First-principles data

At the r2SCAN level, PtCr (C2/m) shows a shear modulus of 83 GPa and a Young's modulus of 216 GPa.